Computed values

The band of the antisymmetric deformation of CH3 bonded to Si (12 modes per cell) on amorphous SiO2 with 4.1 Si-CH3 per nm² (1.5 nm² cell) was studied in r2SCAN+rVV10 (remark: such values missed their lab check in r2SCAN+rVV10; one small patch, and a learned potential made the glass), where its harmonic wavenumber of the band's lowest mode equals 1422 cm-1 and its harmonic wavenumber of the band's highest mode equals 1490 cm-1.
Within transition-state theory on rev-vdW-DF2//r2SCAN+rVV10, the reaction O-H* + Ru(tmm)(CO)3 → O-Ru(CO)3(tmm·H)* (Ru(tmm)(CO)3 = tricarbonyl(trimethylenemethane)ruthenium) at a full inhibitor layer of (dimethylamino)trimethylsilane (bound by SiMe3(NMe2) + H* → SiC3H9* + C2H7N; 3.4 per nm²) on OH-terminated amorphous InGaZnO₄ (6.9 OH nm⁻²) (1.16 nm² cell, gas at 10 Pa) (remark: not checked against measurements; a surface atom is drawn up, over an unknown barrier; from a constrained structure, not a true saddle; one patch of a glass that a learned potential made; the slab has a lower form; with estimated vibrations) is found to have a Arrhenius activation energy of the reaction from the adsorbed state (250 °C) of 3.31 eV, a log10 of the rate constant of the reaction from the adsorbed state in s⁻¹ (250 °C) of -19.0 and a log10 of the reaction probability per collision (250 °C) of -34.0.
Within r2SCAN+rVV10, an F atom (bonded to C; one of 6 alike) of intact adsorbed hexafluoroacetylacetone (enol) on 0.5 ML O(3-fold hollow)/Mo(110)-(2×1) (coverage 0.89 per nm²) (remark: at best metastable, as a reacted form is lower) is found to have a bond length F-C of 1.35 Å and a height above the adsorbate-free surface's top heavy atom of 1.9 Å.
Within transition-state theory on r2SCAN+rVV10, MoO2Cl2 adsorbed on a full inhibitor layer of (dimethylamino)trimethylsilane (bound by SiMe3(NMe2) → SiC5H14N* + ½ H2; 1.9 per nm²) on bare Ru(0001) (1.57 nm² cell, gas at 10 Pa) (remark: not checked against measurements; it binds more strongly between the inhibitors; with estimated vibrations) is found to have a log10 of the equilibrium fractional coverage by the intact molecule, ignoring reactions (400 °C) of -4.3.
A bromine-for-oxygen substitution in sapphire (aluminum(III) oxide) (net spin 1 μB at charge 0 and 0 μB at charge -1) was studied in HSE06 (remark: one charge is never the lowest (negative U); such values missed their lab check), where its relaxation energy (charge 0, from the geometry of charge -1) equals 1.86 eV, its Huang Rhys factor (charge 0, from the geometry of charge -1) equals 30, its effective phonon energy (charge 0, along the 0/-1 configuration coordinate) equals 55 meV, its effective phonon energy (charge -1, along the 0/-1 configuration coordinate) equals 61 meV and its emission width at 0 K (hole capture at charge -1) equals 0.85 eV.
The recoil ejection of H from the surface of Si(100)-(2×1):H surface (initially one H per dimer atom) with HCl added at a coverage of 2.5 nm⁻² (kick along the outward normal to the H atom, which has 1 H-Si bond to the surface and lies 0.32 Å below the highest atom, 1.18 nm² cell at 0 K) was studied in RPBE on r2SCAN geometries (remark: the same calculation in r2SCAN missed its lab check on differences between elements' cohesive energies), where its frozen-atom removal energy (to take neutral H far away with every atom frozen) equals 3.55 eV.
Within LC-ωPBE-D3(BJ)/SMD//B3LYP-D4 with no outer waters, the aqueous conversion of [Ce(C2H5O7P2)(OH)(H2O)5]⁻ (square antiprismatic, doublet, ligand bound by 2 phosphoryl O, protonated at alcohol O and phosphoryl O) to [Ce(C2H5O7P2)(OH)(H2O)4]⁻ (capped octahedral, doublet, ligand bound by 2 phosphoryl O, protonated at alcohol O and phosphoryl O) (balanced by liquid water; ligand, in any protonation state: 1-hydroxyethane-1,1-diphosphonate) (remark: not checked against measurements) is found to have a standard Gibbs energy change at 25 °C of 0.2 kJ/mol.
Within transition-state theory on rev-vdW-DF2//r2SCAN+rVV10, the reaction [C4H10O3P]H* + HfCl4 → [C4H10O3P]HfCl3* + HCl at a full inhibitor layer of butylphosphonic acid (bound by BuPO3H2 + OH* → PC4H10O3* + H2O; 3.3 per nm²) on amorphous HfO2 with 6.7 OH per nm² (1.19 nm² cell, gas at 10 Pa) (remark: not checked against measurements; an unconfirmed saddle; one patch of a glass that a learned potential made; the separated products may be too high; with estimated vibrations) is found to have a log10 of the net rate per site in s⁻¹, ignoring competing reactions (150 °C) of 4.1, a log10 of the net rate per site in s⁻¹, ignoring competing reactions (250 °C) of 3.6 and a log10 of the net rate per site in s⁻¹, ignoring competing reactions (350 °C) of 3.0.
Within optB88-vdW//rev-vdW-DF2, CH₂CHCHCHCHCHCC(ads) on Cu(111) (remark: the same calculation in rev-vdW-DF2 missed its lab check) is found to have a formation energy (against CH4(g) and H2(g)) of 10.20 eV.